Calculated properties

crystal & space group & method & theoretical energy band gap [eV] \\
\hline
BaCa2In6O12 & P-6 & HSE06 hybrid DFT & 3.61 \\
Ca$_{24}$Ru$_5$WO$_{36}$ & P$\bar{1}$ & HSE06 hybrid DFT & 0.25 \\
Ba$_7$FeTi$_{20}$O$_{36}$ & Cm & r²SCAN+U & 0.32 \\
chalcopyrite MgSnAs$_2$ & - & DFT-LDA & 0.50 \\
Mg$_2$Al$_2$S$_5$ & P$\bar{3}$m1 & HSE06 hybrid DFT & 2.93 \\
scheelite-type CaSeO$_4$ & - & HSE06 hybrid DFT & 5.35 \\
Ca$_3$InP$_3$ & Pnma & DD-RSH-CAM with spin-orbit coupling & 1.83 \\
AlGeP & Imm2 & r²SCAN+rVV10 & 1.26 \\
La$_2$Al$_3$Si & P6/mmm & r2SCAN meta-GGA & 0.00 \\
CaAg$_{16}$Mg$_7$Ge$_8$O$_{32}$ & I$\bar{4}$ & HSE06 hybrid DFT & 1.84 \\
LaNbN2 & Pnma & HSE06 hybrid DFT & 0.00 \\
Ga$_2$BiP & I$\bar{4}$2d & HSE06 hybrid DFT & 0.55 \\
TlIn$_2$I$_3$ & Cmcm & HSE06 hybrid DFT & 1.85 \\
BaPb$_2$Br$_6$ & P$\bar{3}$1m & HSE06 hybrid DFT & 4.07 \\
Li$_3$W$_2$N$_5$ & I4$_1$ & an optimally tuned hybrid with spin-orbit coupling & 3.27 \\
Ca3VN3 & Cmcm & HSE06 hybrid DFT & 1.90 \\